Simulation summary

compound & system & method & remark & EB(Zn 2p3/2) (adsorbate-free surface E_vac = 0, calibrated to one experimental line) [eV] \\
\hline
hydroxylated wurtzite ZnO(0001) with a bridging OH density of 5.6 × 10¹⁴ cm⁻² & surface Zn atom (bonded to 4 O; 1.3 Å below the adsorbate-free surface's top heavy atom; one of 2 alike) beside the adsorbed product of the step O-SnMe3* + H2O → O-SnMe2(OH)* + CH4 (earlier: SnMe4 binds at O-H and loses Me as CH4), coverage 0.92 per nm² & PBEsol ΔSCF on r2SCAN+rVV10 geometries & its lab check passed, but had no case like this; the slab has an unscreened polarization field; the slab's own field lowers the top's lines by roughly 0.2 eV against the substrate's; its calibration, in a metal, may not carry over; the product may have lower forms & 1024.43 \\